First-principles data

fluorite-type NiSi2, uniaxial strain ε = +2% along [110] / MACE-MPA-0 (machine-learned potential) (remark: without LO-TO splitting) / ω_max(Γ): 277 1/cm
W2B (space group I4/mcm, #140), uniaxial strain ε = +3% along [100] / DFT-r2SCAN (remark: without LO-TO splitting) / ω_max(Γ): 583 1/cm
RuGa2 (space group Fddd, #70) / DFT-r2SCAN (remark: without LO-TO splitting) / ω_max(Γ): 292 1/cm
Co2Si (space group P-62m, #189), cell parameters taken from Pd2Si / SevenNet-0 (machine-learned potential) (remark: without LO-TO splitting) / ω_max(Γ): 303 1/cm
Zr2VN (space group Immm, #71) / DFT-PBEsol (remark: without LO-TO splitting) / ω_max(Γ): 733 1/cm
Zn2SSe (space group I-42d, #122), (110) in-plane biaxial strain of -0.5% / MACE-MPA-0 (machine-learned potential) (remark: without LO-TO splitting) / ω_max(Γ): 290 1/cm
CdAl2O4 (space group P-42m, #111) / DFT-HSE06 (remark: doubtful: two programs disagree under PBEsol; without LO-TO splitting) / ω_max(Γ): 729 1/cm
Ba2PbS3 (space group P-3m1, #164) / DFT-PBEsol (remark: without LO-TO splitting) / ω_max(Γ): 234 1/cm
Ti2Ru3IrAl2 (space group P4/mmm, #123) / PET-OMAD-S (machine-learned potential) (remark: without LO-TO splitting) / ω_max(Γ): 407 1/cm
SrHfO3 (space group R-3) / DFT-PBEsol (remark: without LO-TO splitting) / ω_max(Γ): 654 1/cm
Zr3CoPtNiAl3 (space group P-6) / DFT-PBEsol (remark: without LO-TO splitting) / ω_max(Γ): 332 1/cm
LiK2BiCl6 (space group R3, #146) / DFT-HSE06 (remark: without LO-TO splitting) / ω_max(Γ): 265 1/cm